{"formula": "MnP-type NiGe (1 1 0) surface", "case": "8.7 Å thick film", "xc": "PBEsol", "D(E) averaged from about 0.2 eV below to about 0.2 eV above E_F [states/eV per atom]": 0.456}